At the PW91 level, a neutral W vacancy in W2Ge3 (space group I4/mmm) (25-atom cell) shows a density of states within about 0.4 eV of the Fermi level of 0.550 states/eV per atom.
At the MACE-MPA-0 (machine-learned potential) level, the (100) surface of CeO2 (space group I41/amd) (6.4 Å film) shows a surface energy of 0.61 J/m². As measured, CeO2 (Fm-3m) has a mean surface energy of 0.86 J/m² (surface enthalpy, hydrated surface, averaged over facets, calorimetry on nanoparticles).
According to PBE, neutral silicon on the platinum site (next to 2 Ge and 4 Si) in ordered PtGe0.5Si0.5 (space group Pmma, orthorhombic) (32-atom cell, from the pure elements) (remark: doubtful: it includes the strain energy of another functional's geometry) has a formation energy of 3.64 eV.
At the PBE level, FeCoMnNi intermetallic (space group P4mm, tetragonal) shows a density of states within about 0.4 eV of the Fermi level of 0.860 states/eV per atom, a spin polarisation near the Fermi level of -45.89 % and a largest spin moment on one atom of 3.314 μB.
At the r2SCAN level, chalcopyrite AgGaS2(110) surface (space group I-42d, tetragonal) (10.0 Å film) shows an ionization energy of 6.19 eV.
At the SevenNet-l3i5 (machine-learned potential) level, the lithium tantalum niobium oxide Li2TaNbO6 (space group R3, rhombohedral) shows a bulk modulus of 109 GPa.
According to PBE, a (010)-oriented surface of indium gallium aluminum arsenide In2GaAl2As5 (space group Cm, monoclinic) (4.2 Å film) has an ionization energy of 5.34 eV.
At the PBE level, N substituting for O (next to 1 Ge and 2 Si) in GeSiO4 (space group Cmmm) (under +2% of biaxial strain in the (001) plane ({001} on the underlying tetragonal axes), 12.5% N) shows a net spin moment of the cell of 1 μB and a largest spin moment on one atom of 0.578 μB.
At the PBEsol level, a (10-11)-oriented surface of Ni3Au2 intermetallic (space group R-3m, rhombohedral) (7.0 Å film) shows a mean distance to the nearest neighbour of 2.463 Å, a distance between the film's outermost nuclei of 6.414 Å and a shortest distance between two atoms of 2.315 Å.
According to PBE, a (110)-oriented surface of niobium manganese nitride NbMnN (space group I4_1md, tetragonal) (4.5 Å film) has a magnetic moment of 0.62 μB per atom.
According to rev-vdW-DF2, the cadmium arsenide CdAs (space group Pbca, orthorhombic) (remark: doubtful: it includes the strain energy of another functional's geometry) has a formation energy of -0.04 eV per atom.
At the PBE+D3(BJ) level, the niobium tungsten selenide NbW3Se8 (space group Pmm2, orthorhombic) shows a density of states within about 0.4 eV of the Fermi level of 0.266 states/eV per atom.